rev-vdW-DF2 gives Al(CH3)2 adsorbed on (110)-oriented NiAl with Al/Ni termination after predeposition of 22.4 Ni atoms/nm² (A = 0.94 nm²) (remark: an adsorbed state may be short-lived) a sum of net atomic Bader charges over the adsorbate of 0.89 e, a change in surface work function after adsorption of -0.52 eV and a highest harmonic vibrational frequency of the adsorbate of 3025 1/cm.
rev-vdW-DF2 gives OOH adsorbed on Ir(111) already carrying 7.8 CO adsorbates per square nanometre (A = 1.03 nm²) (remark: the layer rearranges into a higher form than its reference, and a lower one may exist; an adsorbed state may be short-lived) a sum of net atomic Bader charges over the adsorbate of -0.46 e, a change in surface work function after adsorption of -0.25 eV and a highest harmonic vibrational frequency of the adsorbate of 3562 1/cm.
rev-vdW-DF2 predicts that CHC* on Rh(100) has a sum of net atomic Bader charges over the adsorbate of -0.45 e, a ΔWF on adsorption, 1.16 nm² per adsorbate of -0.19 eV and a highest harmonic vibrational frequency of the adsorbate of 3107 1/cm.
rev-vdW-DF2 gives CH3CH2O adsorbed on Mo(110) precovered with 1.1 PhMe per nm² (A = 1.75 nm²) a sum of net atomic Bader charges over the adsorbate of -0.64 e, a change in surface work function after adsorption of -0.26 eV and a highest harmonic vibrational frequency of the adsorbate of 3007 1/cm.
rev-vdW-DF2 predicts that CH3 adsorbed on Ru(0001) precovered with 11.8 O per nm² (1.02 nm² cell) has a sum of net atomic Bader charges over the adsorbate of -0.11 e, a change in surface work function after adsorption of -0.14 eV and a highest harmonic vibrational frequency of the adsorbate of 3045 1/cm.
rev-vdW-DF2 predicts that Ru(dmbd)(CO)3 adsorbed on Al-terminated RuAl(100) precovered with 16.1 H per nm² (1.61 nm² cell, dmbd: 2,3-dimethylbutadiene) has a sum of net atomic Bader charges over the adsorbate of -1.54 e, a change in surface work function after adsorption of -1.01 eV and a highest harmonic vibrational frequency of the adsorbate of 3147 1/cm.
r²SCAN+rVV10 predicts that GaN(0001) with OH on three of every four top Ga atoms and H2O on the fourth, with adsorbed RuO4 (molecularly adsorbed at 0.95 per nm²) (remark: the slab has an unscreened polarization field; the surface is metastable, as it has a lower form) has an adsorbate charge state from Bader charge analysis (net charge, electron gain negative) of -0.04 e and a ΔE_vac on adsorption of 0.13 eV.
r²SCAN+rVV10 gives GaEt3 adsorbed on Si(111), with one Cl on each top Si atom (molecularly adsorbed at 0.87 per nm²) an adsorbate charge state from Bader charge analysis (net charge, electron gain negative) of 0.01 e and a ΔE_vac on adsorption of 0.05 eV.
rev-vdW-DF2 predicts that CH3CH2C adsorbed on Al-terminated D023-ZrAl3(110) has a sum of net atomic Bader charges over the adsorbate of -1.81 e, a ΔWF on adsorption, 1.47 nm² per adsorbate of -0.04 eV and a highest harmonic vibrational frequency of the adsorbate of 2997 1/cm.
rev-vdW-DF2 predicts that adsorbed SiH3N(CH3)2 on the silicon-terminated (111) surface of NiSi2 already bearing 5.2 CH2CHCH2 per square nanometer (A = 1.15 nm²) (remark: the surface itself rearranges; the layer has a lower arrangement that the search missed; the search may have missed a lower arrangement of the layer) has a sum of net atomic Bader charges over the adsorbate of 0.01 e, a change in surface work function after adsorption of -0.02 eV and a highest harmonic vibrational frequency of the adsorbate of 2999 1/cm.
rev-vdW-DF2 predicts that cyclo[C(CH2CH3)(SiCl2)CHCHCHCH] adsorbed on Ni/Si-terminated NiSi(010) (axes b < a < c) has a sum of net atomic Bader charges over the adsorbate of -1.24 e, a ΔWF on adsorption, 1.73 nm² per adsorbate of -0.33 eV and a highest harmonic vibrational frequency of the adsorbate of 3078 1/cm.
rev-vdW-DF2 gives CHCHCHCHCO* on Pt(111) a sum of net atomic Bader charges over the adsorbate of -0.09 e, a ΔWF on adsorption, 1.29 nm² per adsorbate of -0.50 eV and a highest harmonic vibrational frequency of the adsorbate of 2985 1/cm.
r²SCAN+rVV10 predicts that O3 adsorbed on bare Cu(110) (coverage 0.93 per nm², intact) (remark: at best metastable, as a reacted form is lower in r2SCAN+rVV10) has an adsorbate charge state from Bader charge analysis (net charge, electron gain negative) of -1.20 e and a Φ(with adsorbate) − Φ(without adsorbate) of 0.46 eV.
rev-vdW-DF2 gives cyclo[CCHCHCHCH] adsorbed on Si-terminated IrSi(011) (axes b < a < c) precovered with 15.3 Si per nm² (A = 1.57 nm²) (remark: the surface itself rearranges; an adsorbed state may be short-lived; the layer is metastable) a sum of net atomic Bader charges over the adsorbate of -1.30 e, a change in surface work function after adsorption of -0.21 eV and a highest harmonic vibrational frequency of the adsorbate of 3130 1/cm.
rev-vdW-DF2 gives CH3 adsorbed on Si-terminated PtSi(011) (axes b < a < c) precovered with 17.7 Pt per nm² (A = 1.58 nm²) a sum of net atomic Bader charges over the adsorbate of -0.03 e, a change in surface work function after adsorption of -0.16 eV and a highest harmonic vibrational frequency of the adsorbate of 3034 1/cm.
r²SCAN+rVV10 gives atomic N adsorbed on β-Si3N4(0001) with 6.0 Si-H and 6.0 NH per nm² (coverage of 0.67 nm⁻²) (remark: at best metastable, as a reacted form is lower in r2SCAN+rVV10; a bond of the surface opens) an adsorbate charge state from Bader charge analysis (net charge, electron gain negative) of -1.01 e, a ΔE_vac on adsorption of -0.04 eV and an unsigned net spin moment of the adsorbate by Hirshfeld population analysis of 0.49 μ_B.